Computed values

low-density amorphous InGaZnO4 (4.75 g/cm³), H atom (neighbours Zn at 1.88 Å (which has 4 O), In at 1.89 Å (4 O); nearest O at 2.73 and 3.15 Å) at two interstitial H from a split H2 (charge 0; as one H on metal and a hydroxyl; the metals nearest to either H are Zn at 1.9 Å, In at 1.9 Å, Ga at 2.4 Å, In at 2.5 Å and Zn at 3.2 Å) / LAK on r2SCAN geometries (remark: such values missed their lab check, which had only other elements; a learned potential made the glass) / quadrupole coupling C_Q of ²H: 0.050 MHz / field-gradient asymmetry η: 0.22
amorphous phase of In-Ga-Zn-O with 3:1:2 cation stoichiometry, H atom (neighbours In at 1.98 Å (which has 4 O), In at 2.08 Å (5 O); nearest O at 2.53 and 2.58 Å) at an O vacancy with one H 3.3 Å away (charge -1; as H on metal; the missing O was bonded to 3 In and 1 Zn; the metals nearest to the vacant site are In at 1.7 Å, In at 2.1 Å, In at 2.5 Å, In at 2.7 Å and Zn at 3.7 Å) / LAK on r2SCAN geometries (remark: such values missed their lab check, which had only other elements; a learned potential made the glass; it may ionize in a larger cell; metals trap two of the electrons, and in HSE06 such forms are almost never as stable as charge +1) / quadrupole coupling C_Q of ²H: 0.038 MHz / field-gradient asymmetry η: 0.14
amorphous Ga-Zn oxide (Ga:Zn = 5:1), H atom (neighbours Ga at 1.56 Å (which has 3 O); nearest O at 2.53 and 2.61 Å) at an O vacancy holding one H (charge +1; as H on metal; the missing O was bonded to 2 Ga and 1 Zn; nearest metals Ga at 1.8 Å, Ga at 2.2 Å, Zn at 2.4 Å, Ga at 2.9 Å and Ga at 3.1 Å) / DFT (r2SCAN) (remark: such values missed their lab check, which had only other elements; a learned potential made the glass) / quadrupole coupling C_Q of ²H: 0.086 MHz / field-gradient asymmetry η: 0.03
amorphous phase of In-Ga-Zn-O with 3:2:1 cation stoichiometry, H atom (neighbours Ga at 1.57 Å (which has 3 O), Zn at 1.77 Å (4 O); nearest O at 2.52 and 2.57 Å) at an O vacancy holding one H (charge -1; as H on metal; the missing O was bonded to 1 In, 1 Ga and 2 Zn; nearest metals Ga at 1.8 Å, Zn at 2.1 Å, In at 2.4 Å, Zn at 2.7 Å and Ga at 3.2 Å) / HSE06 on r2SCAN geometries (remark: such values missed their lab check, which had only other elements; a learned potential made the glass; it may ionize in a larger cell; metals trap two of the electrons, and in HSE06 such forms are almost never as stable as charge +1) / quadrupole coupling C_Q of ²H: 0.105 MHz / field-gradient asymmetry η: 0.04
amorphous InGaO_x (In/Ga = 2/1), H atom (neighbours Ga at 1.67 Å (which has 4 O), In at 2.07 Å (5 O); nearest O at 2.36 and 2.39 Å) at an O vacancy holding one H (charge -1; as H on metal; the missing O was bonded to 3 In and 1 Ga; nearest metals In at 1.9 Å, Ga at 2.1 Å, In at 2.1 Å, In at 2.6 Å and In at 3.3 Å) / LAK on r2SCAN geometries (remark: such values missed their lab check, which had only other elements; a learned potential made the glass; the structure isn't a minimum in HSE06; it may ionize in a larger cell; metals trap two of the electrons, and in HSE06 such forms are almost never as stable as charge +1) / quadrupole coupling C_Q of ²H: 0.054 MHz / field-gradient asymmetry η: 0.54
amorphous GaZnO_x (Ga/Zn = 1/1), H atom (neighbours Zn at 1.57 Å (which has 3 O), Zn at 1.99 Å (4 O); nearest O at 2.58 and 2.60 Å) at interstitial H (charge -1; as H on metal; nearest metals Zn at 1.6 Å, Zn at 2.0 Å, Zn at 3.2 Å, Ga at 3.2 Å and Zn at 3.5 Å) / HSE06 on r2SCAN geometries (remark: such values missed their lab check, which had only other elements; a learned potential made the glass; usually not the lowest form at this charge) / quadrupole coupling C_Q of ²H: 0.058 MHz / field-gradient asymmetry η: 0.36
amorphous In-Ga-Zn oxide (In:Ga:Zn = 1:3:2), H atom (neighbours Zn at 1.68 Å (which has 3 O), In at 2.05 Å (5 O); nearest O at 2.76 and 2.81 Å) at an O vacancy holding one H (charge +1; as H on metal; the missing O was bonded to 2 In, 1 Ga and 1 Zn; nearest metals In at 2.0 Å, Zn at 2.1 Å, In at 2.4 Å, Ga at 3.0 Å and Ga at 3.3 Å) / DFT (r2SCAN) (remark: such values missed their lab check, which had only other elements; a learned potential made the glass) / quadrupole coupling C_Q of ²H: 0.046 MHz / field-gradient asymmetry η: 0.56
amorphous In-Zn oxide (In:Zn = 2:1), H atom (neighbours In at 1.74 Å (which has 4 O); nearest O at 2.68 and 2.69 Å) at an O vacancy with one H 3.7 Å away (charge -1; as H on metal; the missing O was bonded to 1 In and 2 Zn; the metals nearest to the vacant site are Zn at 1.7 Å, In at 1.8 Å, Zn at 1.8 Å, Zn at 3.0 Å and In at 3.4 Å) / LAK on r2SCAN geometries (remark: such values missed their lab check, which had only other elements; a learned potential made the glass; it may ionize in a larger cell; metals trap two of the electrons, and in HSE06 such forms are almost never as stable as charge +1) / quadrupole coupling C_Q of ²H: 0.062 MHz / field-gradient asymmetry η: 0.14
amorphous Ga-Zn oxide (Ga:Zn = 1:5), H atom (of a hydroxyl; nearest O at 0.983 and 2.12 Å; its O has Ga at 1.86 Å (which has 4 O), Zn at 2.05 Å (4 O)) at interstitial H (charge -1; as a hydroxyl; nearest metals Ga at 2.4 Å, Zn at 2.4 Å, Zn at 2.8 Å, Zn at 3.0 Å and Zn at 3.1 Å) / DFT (r2SCAN) (remark: such values missed their lab check, which had only other elements; a learned potential made the glass; metals trap two of the electrons, and in HSE06 such forms are almost never as stable as charge +1; includes a lasting rearrangement of the glass) / quadrupole coupling C_Q of ²H: 0.245 MHz / field-gradient asymmetry η: 0.04
amorphous In2O3, H atom (neighbours In at 1.84 Å (which has 4 O), In at 2.00 Å (5 O); nearest O at 2.50 and 2.50 Å) at interstitial H (charge -1; as H on metal; nearest metals In at 1.8 Å, In at 2.0 Å, In at 3.1 Å, In at 3.2 Å and In at 3.2 Å) / DFT (r2SCAN) (remark: such values missed their lab check, which had only other elements; a learned potential made the glass; usually not the lowest form at this charge) / quadrupole coupling C_Q of ²H: 0.066 MHz / field-gradient asymmetry η: 0.04
amorphous In-Ga-Zn oxide (In:Ga:Zn = 2:3:1), H atom (of a hydroxyl; nearest O at 0.980 and 1.90 Å; its O has In at 2.20 Å (which has 6 O), In at 2.24 Å (5 O), In at 2.26 Å (5 O)) at interstitial H (charge +1; as a hydroxyl; nearest metals Zn at 2.5 Å, Ga at 2.6 Å, In at 2.6 Å, In at 2.7 Å and In at 2.7 Å) / HSE06 on r2SCAN geometries (remark: such values missed their lab check, which had only other elements; a learned potential made the glass) / quadrupole coupling C_Q of ²H: 0.251 MHz / field-gradient asymmetry η: 0.06
amorphous InZnO_x (In/Zn = 1/1), H atom (neighbours Zn at 1.61 Å (which has 3 O), Zn at 1.64 Å (3 O); nearest O at 2.50 and 2.71 Å) at interstitial H (charge -1; as H on metal; nearest metals Zn at 1.6 Å, Zn at 1.6 Å, In at 2.9 Å, In at 2.9 Å and In at 3.2 Å) / DFT (r2SCAN) (remark: such values missed their lab check, which had only other elements; a learned potential made the glass; usually not the lowest form at this charge; includes a lasting rearrangement of the glass) / quadrupole coupling C_Q of ²H: 0.064 MHz / field-gradient asymmetry η: 0.58
amorphous GaZnO_x (Ga/Zn = 1/2), H atom (neighbours Ga at 1.58 Å (which has 3 O); nearest O at 2.58 and 2.62 Å) at an O vacancy holding one H (charge -1; as H on metal; the missing O was bonded to 1 Ga and 3 Zn; nearest metals Zn at 1.7 Å, Ga at 1.9 Å, Zn at 1.9 Å, Zn at 2.0 Å and Zn at 3.5 Å) / LAK on r2SCAN geometries (remark: such values missed their lab check, which had only other elements; a learned potential made the glass; it may ionize in a larger cell; metals trap two of the electrons, and in HSE06 such forms are almost never as stable as charge +1) / quadrupole coupling C_Q of ²H: 0.068 MHz / field-gradient asymmetry η: 0.05
amorphous Ga2O3, H atom (of a hydroxyl; nearest O at 0.976 and 1.94 Å; its O has Ga at 1.91 Å (which has 4 O), Ga at 2.05 Å (6 O), Ga at 2.30 Å (6 O)) at interstitial H (charge +1; as a hydroxyl; nearest metals Ga at 2.3 Å, Ga at 2.4 Å, Ga at 2.7 Å, Ga at 2.7 Å and Ga at 3.0 Å) / HSE06 on r2SCAN geometries (remark: such values missed their lab check, which had only other elements; a learned potential made the glass) / quadrupole coupling C_Q of ²H: 0.263 MHz / field-gradient asymmetry η: 0.06
amorphous InGaO_x (In/Ga = 3/1), H atom (neighbours In at 1.74 Å (which has 5 O), In at 2.09 Å (5 O); nearest O at 2.40 and 2.43 Å) at interstitial H (charge -1; as H on metal; nearest metals In at 1.7 Å, In at 2.1 Å, In at 2.9 Å, Ga at 3.0 Å and In at 3.6 Å) / DFT (r2SCAN) (remark: such values missed their lab check, which had only other elements; a learned potential made the glass; usually not the lowest form at this charge; includes a lasting rearrangement of the glass) / quadrupole coupling C_Q of ²H: 0.072 MHz / field-gradient asymmetry η: 0.13
amorphous InZnO_x (In/Zn = 1/5), H atom (neighbours Zn at 1.63 Å (which has 3 O), Zn at 1.67 Å (3 O); nearest O at 2.57 and 2.85 Å) at interstitial H (charge -1; as H on metal; nearest metals Zn at 1.6 Å, Zn at 1.7 Å, Zn at 2.9 Å, Zn at 3.2 Å and Zn at 3.2 Å) / HSE06 on r2SCAN geometries (remark: such values missed their lab check, which had only other elements; a learned potential made the glass; usually not the lowest form at this charge; includes a lasting rearrangement of the glass; the sign means little, as η is near 1) / quadrupole coupling C_Q of ²H: 0.051 MHz / field-gradient asymmetry η: 0.95
amorphous InGaO_x (In/Ga = 1/5), H atom (neighbours Ga at 1.54 Å (which has 4 O); nearest O at 2.47 and 2.50 Å) at interstitial H (charge -1; as H on metal; nearest metals Ga at 1.5 Å, Ga at 2.3 Å, Ga at 2.9 Å, Ga at 3.3 Å and In at 3.4 Å) / LAK on r2SCAN geometries (remark: such values missed their lab check, which had only other elements; a learned potential made the glass; usually not the lowest form at this charge) / quadrupole coupling C_Q of ²H: 0.091 MHz / field-gradient asymmetry η: 0.13
amorphous phase of In-Ga-Zn-O with 1:3:6 cation stoichiometry, H atom (neighbours In at 1.90 Å (which has 4 O), In at 2.09 Å (5 O); nearest O at 2.54 and 2.65 Å) at an O vacancy holding two H (charge +2; as one H on metal and a hydroxyl; the missing O was bonded to 3 In and 1 Zn; nearest metals In at 2.2 Å, In at 2.4 Å, Zn at 2.5 Å, In at 3.1 Å and In at 3.2 Å) / HSE06 on r2SCAN geometries (remark: such values missed their lab check, which had only other elements; a learned potential made the glass) / quadrupole coupling C_Q of ²H: 0.034 MHz / field-gradient asymmetry η: 0.68
amorphous phase of In-Ga-Zn-O with 10:1:1 cation stoichiometry, H atom (neighbours In at 1.95 Å (which has 4 O), In at 2.02 Å (4 O); nearest O at 2.72 and 2.80 Å) at an O vacancy holding one H (charge +1; as H on metal; the missing O was bonded to 4 In; nearest metals In at 2.1 Å, In at 2.1 Å, In at 2.5 Å, In at 2.9 Å and Zn at 3.7 Å) / HSE06 on r2SCAN geometries (remark: such values missed their lab check, which had only other elements; a learned potential made the glass) / quadrupole coupling C_Q of ²H: 0.041 MHz / field-gradient asymmetry η: 0.56
amorphous In-Ga oxide (In:Ga = 1:1), H atom (neighbours Ga at 1.63 Å (which has 4 O), In at 2.06 Å (5 O); nearest O at 2.52 and 2.55 Å) at an O vacancy holding two H (charge 0; as two H on metals; the missing O was bonded to 2 In and 1 Ga; nearest metals Ga at 1.7 Å, In at 2.2 Å, In at 2.2 Å, In at 3.6 Å and Ga at 3.7 Å) / DFT (r2SCAN) (remark: such values missed their lab check, which had only other elements; a learned potential made the glass) / quadrupole coupling C_Q of ²H: 0.069 MHz / field-gradient asymmetry η: 0.08
amorphous In-Ga oxide (In:Ga = 1:2), H atom (of a hydroxyl; nearest O at 1.013 and 1.65 Å; its O has Ga at 1.85 Å (which has 4 O), In at 2.35 Å (6 O), In at 2.49 Å (6 O)) at interstitial H (charge +1; as a hydroxyl; nearest metals Ga at 2.4 Å, In at 2.8 Å, Ga at 2.8 Å, In at 3.0 Å and Ga at 3.1 Å) / LAK on r2SCAN geometries (remark: such values missed their lab check, which had only other elements; a learned potential made the glass) / quadrupole coupling C_Q of ²H: 0.168 MHz / field-gradient asymmetry η: 0.06
amorphous In-Zn oxide (In:Zn = 1:2), H atom (of a hydroxyl; nearest O at 0.995 and 1.67 Å; its O has Zn at 2.09 Å (which has 5 O), In at 2.15 Å (5 O), In at 2.16 Å (5 O)) at interstitial H (charge -1; as a hydroxyl; nearest metals Zn at 2.2 Å, Zn at 2.5 Å, Zn at 2.6 Å, In at 2.8 Å and In at 2.9 Å) / HSE06 on r2SCAN geometries (remark: such values missed their lab check, which had only other elements; a learned potential made the glass; it may ionize in a larger cell; metals trap two of the electrons, and in HSE06 such forms are almost never as stable as charge +1) / quadrupole coupling C_Q of ²H: 0.201 MHz / field-gradient asymmetry η: 0.07
amorphous InZnO_x (In/Zn = 1/3), H atom (neighbours Zn at 1.59 Å (which has 3 O), Zn at 1.68 Å (3 O), In at 2.40 Å (4 O); nearest O at 2.49 and 2.56 Å) at an O vacancy holding one H (charge -1; as H on metal; the missing O was bonded to 1 In and 3 Zn; nearest metals In at 1.7 Å, Zn at 1.9 Å, Zn at 2.0 Å, Zn at 2.2 Å and Zn at 3.1 Å) / HSE06 on r2SCAN geometries (remark: such values missed their lab check, which had only other elements; a learned potential made the glass; it may ionize in a larger cell; metals trap two of the electrons, and in HSE06 such forms are almost never as stable as charge +1) / quadrupole coupling C_Q of ²H: 0.095 MHz / field-gradient asymmetry η: 0.20
amorphous InZnO_x (In/Zn = 5/1), H atom (neighbours In at 2.02 Å (which has 5 O), In at 2.13 Å (4 O), In at 2.40 Å (5 O); nearest O at 2.56 and 2.69 Å) at an O vacancy holding one H (charge +1; as H on metal; the missing O was bonded to 4 In; nearest metals In at 2.1 Å, In at 2.2 Å, In at 2.2 Å, In at 2.4 Å and In at 3.8 Å) / DFT (r2SCAN) (remark: such values missed their lab check, which had only other elements; a learned potential made the glass; includes a lasting rearrangement of the glass) / quadrupole coupling C_Q of ²H: 0.034 MHz / field-gradient asymmetry η: 0.08